| Compound | Case | Functional | Remark | Result |
|---|---|---|---|---|
| wurtzite ZnO | Sb substitutional on Zn, net spin 0 μB at charge +3 and 1 μB at charge +2, in a metastable form at charge +3 | HSE | one charge is never the lowest (negative U); from an extrapolated curve; such values missed their lab check | E$_{rel}$ (q = +2, from the q = +3 geometry) 0.78 eV; S$_{HR}$ in charge state +2, from the geometry of charge state +3 16 |
| α-Al$_{2}$O$_{3}$ | C substitutional on Al, net spin 1 μB at charge 0 and 0 μB at charge -1 | DD-r2SCAN | it has rearranged away from the named sites; such values missed their lab check | E$_{rel}$ (q = 0, from the q = -1 geometry) 2.96 eV; S$_{HR}$ in charge state 0, from the geometry of charge state -1 51; ħΩ (charge 0, 0/-1 configuration coordinate) 54 meV; E$_{rel}$ (q = -1, from the q = 0 geometry) 2.81 eV; S$_{HR}$ in charge state -1, from the geometry of charge state 0 38; ħΩ (charge -1, 0/-1 configuration coordinate) 71 meV |
| diamond cubic Si | Bi on a lattice site complexed with Sb on a lattice site, net spin 1 μB at charge +1 and 0 μB at charge 0 | HSE | it has rearranged away from the named sites; the pair isn't bound at some charges; from an extrapolated curve; such values missed their lab check | E$_{rel}$ (q = 0, from the q = +1 geometry) 0.28 eV |
| α-quartz SiO$_{2}$ | P substitutional on Si complexed with a Si vacancy, net spin 2 μB at charge +1 and 1 μB at charge 0 | HSE | such values missed their lab check | E$_{rel}$ (q = +1, from the q = 0 geometry) 2.25 eV; E$_{rel}$ (q = 0, from the q = +1 geometry) 4.50 eV |
| C-type Y$_{2}$O$_{3}$ | Si substitutional on Y, on the Y site with 6 O neighbours at a mean 2.28 Å, net spin 1 μB at charge +2 and 0 μB at charge +1 | r²SCAN | from an extrapolated curve; such values missed their lab check | E$_{rel}$ (q = +2, from the q = +1 geometry) 0.74 eV; S$_{HR}$ in charge state +2, from the geometry of charge state +1 20 |